We ran DFT-r2SCAN on Ba substituting for Cs in CsSrF3 [R-3c] (1 in 6) and found that its unit cell dimension a is 6.748 angstrom, its unit-cell parameter c is 16.29 angstrom, its average distance from the dopant site to its 3 nearest neighbors is 2.723 angstrom and its ΔV/V (per-atom volumes) is -0.122 %.
When Pt3TeSSe4 [P3m1] is calculated with r2SCAN+D3(BJ), the unit cell dimension a is 3.754 angstrom and the unit-cell parameter c is 15.60 angstrom.
When Mn substituting for Mg in Mg2Pt [I4/mcm] (1 out of 16) is calculated with DFT-r2SCAN, the unit cell dimension a is 6.304 angstrom, the unit-cell parameter c is 5.628 angstrom, the average distance from the dopant site to its 4 nearest neighbors is 2.676 angstrom and the ΔV/V (per-atom volumes) is -0.679 %.
When SnGe2Si5 [I-42m] is calculated with DFT-r2SCAN, the unit cell dimension a is 5.639 angstrom and the unit-cell parameter c is 11.24 angstrom.
When La12Y3Sc [P4/mmm] is calculated with DFT-r2SCAN, the unit cell dimension a is 5.214 angstrom and the unit-cell parameter c is 20.96 angstrom.
When Se substituting for S (site 4 of 6) in CdS [Cm] (1 out of 24) is calculated with DFT-r2SCAN, the unit cell dimension a is 7.216 angstrom, the unit cell dimension b is 4.166 angstrom, the unit-cell parameter c is 20.52 angstrom, the average distance from the dopant site to its 4 nearest neighbors is 2.628 angstrom and the ΔV/V (per-atom volumes) is 0.552 %.
We ran DFT-r2SCAN on Bi substituting for Si in Mn5Si3-type Ti5Si3 (1 out of 18) and found that its unit cell dimension a is 7.484 angstrom, its unit-cell parameter c is 5.139 angstrom, its average distance from the dopant site to its 11 nearest neighbors is 2.842 angstrom and its ΔV/V (per-atom volumes) is 1.725 %.
We ran DFT-r2SCAN on TiAg4 [I4/m] and found that its unit cell dimension a is 6.501 angstrom, its unit-cell parameter c is 3.983 angstrom, its density ρ is 9.458 g/cm^3, its average nearest-neighbor distance ⟨dNN⟩ is 2.828 angstrom and its separation of the closest pair of atoms is 2.822 angstrom.
We ran DFT-r2SCAN on Ga substituting for Sn in ScCuSnSe2Te [Cmcm] (1 out of 6) and found that its unit cell dimension a is 3.927 angstrom, its unit cell dimension b is 13.81 angstrom, its unit-cell parameter c is 10.70 angstrom, its average distance from the dopant site to its 8 nearest neighbors is 3.180 angstrom and its ΔV/V (per-atom volumes) is 0.535 %.
We ran DFT-r2SCAN on LiAg2SbSe4 [I-4] and found that its unit cell dimension a is 6.041 angstrom and its unit-cell parameter c is 11.69 angstrom.
We ran DFT-r2SCAN on As substituting for Se (site 1 of 2) in Ag2Ga2Se3Po [C2] (1 out of 12) and found that its unit cell dimension a is 12.96 angstrom, its unit cell dimension b is 5.978 angstrom, its unit-cell parameter c is 6.223 angstrom, its average distance from the dopant site to its 4 nearest neighbors is 2.477 angstrom and its ΔV/V (per-atom volumes) is -0.242 %.
We ran DFT-HSE06 on Y substituting for In in thortveitite-type In2Si2O7 (1 out of 8) and found that its unit cell dimension a is 6.665 angstrom, its unit cell dimension b is 8.676 angstrom, its unit-cell parameter c is 4.714 angstrom, its average distance from the dopant site to its 6 nearest neighbors is 2.266 angstrom and its ΔV/V (per-atom volumes) is 0.929 %.
We ran DFT-r2SCAN on Ta substituting for Pd in L12 PdCu3 (1 out of 8) and found that its unit cell dimension a is 3.683 angstrom, its average distance from the dopant site to its 12 nearest neighbors is 2.612 angstrom and its ΔV/V (per-atom volumes) is 0.895 %.
We ran DFT-HSE06 on B substituting for Ga (site 2 of 2) in Ga4AlN5 [Imm2] (dopant: B, 5%) and found that its unit cell dimension a is 3.136 angstrom, its unit cell dimension b is 15.68 angstrom, its unit-cell parameter c is 4.435 angstrom, its average distance from the dopant site to its 4 nearest neighbors is 1.651 angstrom and its ΔV/V (per-atom volumes) is -2.410 %.
When Ta substituting for Ti in L12 TiCo3 (1 out of 8) is calculated with DFT-r2SCAN (remark: doubtful), the unit cell dimension a is 3.592 angstrom, the average distance from the dopant site to its 12 nearest neighbors is 2.564 angstrom and the ΔV/V (per-atom volumes) is 0.294 %.
We ran r2SCAN+D3(BJ) on F substituting for N (next to 1 C) in CuC2N3 [Cmcm] (dopant: F, 4.17%) (remark: doubtful) and found that its unit cell dimension a is 3.377 angstrom, its unit-cell parameter c is 15.58 angstrom and its ΔV/V (per-atom volumes) is 1.258 %.
When Hf2SnSSe5 [Cm] is calculated with HSE06+D3, the unit cell dimension a is 6.515 angstrom, the unit cell dimension b is 11.22 angstrom, the unit-cell parameter c is 6.372 angstrom, the density ρ is 6.439 g/cm^3, the average nearest-neighbor distance ⟨dNN⟩ is 2.612 angstrom and the angle β between the conventional lattice vectors a and c is 90.48 deg.
When Sr2Au4CuSi3 [P-4m2] is calculated with DFT-r2SCAN, the unit cell dimension a is 4.422 angstrom and the unit-cell parameter c is 10.15 angstrom.
When Ge substituting for B in Be2H4BNO3F2 [R3] (1 out of 4) is calculated with HSE06+D3, the unit cell dimension a is 4.497 angstrom, the unit-cell parameter c is 19.24 angstrom, the average distance from the dopant site to its 3 nearest neighbors is 1.755 angstrom and the ΔV/V (per-atom volumes) is 3.312 %.
We ran DFT-r2SCAN on Sc6NiZn5 [Cmmm] and found that its unit cell dimension a is 4.671 angstrom, its unit cell dimension b is 13.99 angstrom and its unit-cell parameter c is 6.596 angstrom.
When Al substituting for Zn in Cu2ZnSnO4 [Pmm2] (1 out of 4) is calculated with r2SCAN+D3(BJ), the unit cell dimension a is 5.398 angstrom, the unit cell dimension b is 10.88 angstrom, the unit-cell parameter c is 4.082 angstrom, the average distance from the dopant site to its 4 nearest neighbors is 1.807 angstrom and the ΔV/V (per-atom volumes) is -0.602 %.
When Cu11Sb3 [Pm] is calculated with DFT-r2SCAN, the unit cell dimension a is 4.866 angstrom, the unit cell dimension b is 4.212 angstrom and the unit-cell parameter c is 9.876 angstrom.
When B substituting for Se (site 3 of 3) in ZrSe3 [P21/m] (1 in 24) is calculated with rVV10, the unit cell dimension a is 5.522 angstrom, the unit cell dimension b is 3.778 angstrom, the unit-cell parameter c is 9.432 angstrom, the average distance from the dopant site to its 4 nearest neighbors is 2.293 angstrom and the ΔV/V (per-atom volumes) is -1.620 %.
When Cd substituting for Ti in B11 TiAg [P4/nmm] (1 in 16) is calculated with DFT-r2SCAN, the unit cell dimension a is 2.891 angstrom, the unit-cell parameter c is 8.247 angstrom, the average distance from the dopant site to its 12 nearest neighbors is 2.897 angstrom and the ΔV/V (per-atom volumes) is 0.598 %.
When Ag substituting for Pd (next to 4 Al and 8 Pd) in TaPd6Al [P4/mmm] (1 in 24) is calculated with DFT-r2SCAN, the unit cell dimension a is 3.922 angstrom, the unit-cell parameter c is 7.760 angstrom, the average distance from the dopant site to its 12 nearest neighbors is 2.802 angstrom and the ΔV/V (per-atom volumes) is 0.476 %.
We ran DFT-r2SCAN on Tl substituting for Ga in Hf4ZnGa [P4/mcc] (1 out of 4) and found that its unit cell dimension a is 6.719 angstrom, its unit-cell parameter c is 5.276 angstrom, its average distance from the dopant site to its 10 nearest neighbors is 2.890 angstrom and its ΔV/V (per-atom volumes) is 2.124 %.
When Cd5S3Te2 [Imm2] is calculated with DFT-HSE06, the unit cell dimension a is 4.348 angstrom, the unit cell dimension b is 21.89 angstrom, the unit-cell parameter c is 6.107 angstrom, the density ρ is 5.219 g/cm^3, the average nearest-neighbor distance ⟨dNN⟩ is 2.606 angstrom and the mean separation ⟨d⟩ between sulfur and its 4 closest neighbors is 2.577 angstrom.
We ran DFT-HSE06 on Ca5ZnO6 [C2/m] and found that its unit cell dimension a is 5.772 angstrom, its unit cell dimension b is 10.02 angstrom, its unit-cell parameter c is 5.761 angstrom, its density ρ is 3.822 g/cm^3, its average nearest-neighbor distance ⟨dNN⟩ is 2.315 angstrom and its angle β between the conventional lattice vectors a and c is 109.3 deg.
When In7As3Sb4 [R3m] is calculated with DFT-r2SCAN, the unit cell dimension a is 4.505 angstrom and the unit-cell parameter c is 77.18 angstrom.
We ran DFT-r2SCAN on NbWIrO9 [P3] and found that its unit cell dimension a is 5.376 angstrom and its unit-cell parameter c is 6.632 angstrom.
When InAlSe3 [R3m] is calculated with rVV10, the unit cell dimension a is 3.994 angstrom, the unit-cell parameter c is 28.80 angstrom, the density ρ is 4.742 g/cm^3, the average nearest-neighbor distance ⟨dNN⟩ is 2.529 angstrom and the mean interlayer distance is 9.600 angstrom.
When Zn substituting for Pt in MoPt2-type WPt2 (1 out of 18) is calculated with DFT-PBEsol, the unit cell dimension a is 2.756 angstrom, the unit cell dimension b is 3.948 angstrom, the unit-cell parameter c is 8.237 angstrom, the average distance from the dopant site to its 12 nearest neighbors is 2.763 angstrom and the ΔV/V (per-atom volumes) is -0.217 %.